Calculations on Zr5Ru6Al in Immm with DFT-r2SCAN yield a first-neighbor distance r(Zr–Ru) of 2.70 Å and a first-neighbor distance r(Ru–Al) of 2.78 Å.

Calculations on RuBr3Cl in Cmcm with r2SCAN+rVV10 yield a first-neighbor distance r(Ru–Cl) of 2.27 Å and a first-neighbor distance r(Ru–Br) of 2.40 Å.

With r2SCAN+rVV10, we obtain for CsRbZn2Sb2 in P-3m1 a first-neighbor distance r(Zn–Sb) of 2.62 Å, a first-neighbor distance r(Rb–Zn) of 3.81 Å and a first-neighbor distance r(Cs–Sb) of 3.98 Å.

With r2SCAN+rVV10, we obtain for Ba6PSe4 in Cmcm a first-neighbor distance r(Ba–Se) of 3.24 Å and a first-neighbor distance r(Ba–P) of 3.28 Å.

With DFT-r2SCAN, we obtain for YNiGe in Pnma a first-neighbor distance r(Ni–Ge) of 2.44 Å and a first-neighbor distance r(Y–Ni) of 2.90 Å.

Calculations on C14H11BrN2O4 in P-1 with r2SCAN+rVV10 yield a first-neighbor distance r(H–N) of 1.01 Å, a first-neighbor distance r(C–H) of 1.08 Å, a first-neighbor distance r(O–N) of 1.22 Å, a first-neighbor distance r(C–O) of 1.23 Å, a first-neighbor distance r(C–C) of 1.39 Å and a first-neighbor distance r(C–Br) of 1.89 Å.

With r2SCAN+U+rVV10, we obtain for Fe2SnI8 in C2/m a first-neighbor distance r(Fe–I) of 2.51 Å and a first-neighbor distance r(Sn–I) of 3.14 Å.

Calculations on Cs2ZrBr4Cl2 in C2/m with r2SCAN+rVV10 yield a first-neighbor distance r(Zr–Cl) of 2.47 Å, a first-neighbor distance r(Zr–Br) of 2.64 Å and a first-neighbor distance r(Cs–Br) of 3.69 Å.